DFT results

With rev-vdW-DF2, we obtain for CH2C(C)CH adsorbed on Ru/Si-terminated CsCl-type RuSi(110) a shortest adsorbate-to-substrate C–Si bond distance of 1.82 Å, a shortest adsorbate-to-substrate C–Ru bond distance of 2.07 Å, a largest C-C bond length inside the adsorbate of 1.47 Å and a longest C-H bond length in the adsorbate of 1.10 Å. With rev-vdW-DF2, we obtain for CH3C adsorbed on the Ni/Si-terminated NiSi(111) surface a shortest adsorbate-to-substrate C–Si bond distance of 1.98 Å, an internal C-C bond length of the adsorbate of 1.53 Å and a d(C–H) in the adsorbate of 1.10 Å. Calculations on CHCC adsorbed on Si-terminated tetragonal MoSi2(112) with rev-vdW-DF2 yield a shortest adsorbate-to-substrate C–Si bond distance of 1.84 Å, a shortest adsorbate-to-substrate C–Mo bond distance of 2.30 Å, a largest C-C bond length inside the adsorbate of 1.38 Å and a d(C–H) in the adsorbate of 1.09 Å. With rev-vdW-DF2, we obtain for CH2CHN(CH2)CH2 adsorbed on the Si-terminated NiSi2(111) surface a shortest adsorbate-to-substrate C–Si bond distance of 1.99 Å, an internal C-C bond length of the adsorbate of 1.43 Å and a longest C-N bond length in the adsorbate of 1.47 Å. Calculations on CH3C(CH3)O on the Si-terminated (111) surface of C54-phase TiSi2 with rev-vdW-DF2 yield a shortest adsorbate-to-substrate C–Si bond distance of 2.00 Å, a shortest adsorbate-to-substrate O–Si bond distance of 1.79 Å, a shortest adsorbate-to-substrate O–Ti bond distance of 2.21 Å, an internal C-C bond length of the adsorbate of 1.52 Å and a d(C–O) in the adsorbate of 1.47 Å. Calculations on CNH2 adsorbed on the Si-terminated Mo3Si(110) surface with rev-vdW-DF2 yield a shortest adsorbate-to-substrate C–Si bond distance of 1.84 Å, a shortest adsorbate-to-substrate C–Mo bond distance of 2.12 Å, a shortest adsorbate-to-substrate N–Mo bond distance of 2.28 Å, a d(C–N) in the adsorbate of 1.41 Å and a longest N-H bond length in the adsorbate of 1.03 Å. Calculations on the CHC/CoSi(100) adsorption system (Co/Si-terminated, precovered with 13.7 Si atoms nm⁻²) (1.17 nm² cell) with rev-vdW-DF2 yield a shortest adsorbate-to-substrate C–Si bond distance of 1.84 Å, an internal C-C bond length of the adsorbate of 1.35 Å and a d(C–H) in the adsorbate of 1.10 Å. With rev-vdW-DF2, we obtain for CH2CCCCH adsorbed on the Co/Si-terminated CoSi2(110) surface a shortest adsorbate-to-substrate C–Si bond distance of 1.87 Å, a shortest adsorbate-to-substrate C–Co bond distance of 1.97 Å, a d(C–H) in the adsorbate of 1.09 Å and a largest C-C bond length inside the adsorbate of 1.48 Å. With rev-vdW-DF2, we obtain for cyclo[CH2CH2CH2CHCH] adsorbed on Si-terminated PtSi(011) (axes b < a < c) a shortest adsorbate-to-substrate C–Si bond distance of 1.94 Å and a largest C-C bond length inside the adsorbate of 1.59 Å.